Calculated properties

formula & system & theory & remark & net Ru growth per cycle (100 °C) [atoms/nm²] \\
\hline
thermal Ru ALD (Ru(acac)2(CO)2 + NH3) on Ru(10-15) & doses: 10 Pa for 2 s then 100 Pa for 10 s, with 5 s purges, acac: acetylacetonate & a mean-field microkinetic model on rev-vdW-DF2 (worse than guessing on published processes) & this model missed its lab check; every site acts as a step edge in the model; the model has no sink for the precursor's carbon, so any that stays limits growth; no growth of Ru, with solid C favoured; that may be false, as this functional puts deposition too far uphill & 0.0053 \\